compound & space group & case & functional & result \\
\hline
Cd3 Hg1 S4 & #221 & - & DFT (LDA) & V/N 19.6 Å³/atom \\
Cd1 Co1 Mn1 Si1 & #99 & +3.6% isotropic strain within the (100) plane & DFT-PBEsol & V/N 13.6 Å³/atom \\
Ac2 Br2 Se1 Te1 & #164 & - & r²SCAN+rVV10 & formation enthalpy -2.08 eV atom⁻¹ \\
As2 Cd1 K4 & #166 & - & DFT-PBEsol & formation enthalpy -0.39 eV atom⁻¹ \\